DFT results

In3Al3P5Sb (Cm) was studied in HISS, where its computed band gap equals 1.93 eV. HgCaCl2 (R-3m, no. 166) (strained +3.38% in shear between [0001] and [11-20]) was studied in r2SCAN+SOC, where its energy relative to the unstrained cell equals 0.240 meV/atom and its shear stress equals 0.069 GPa.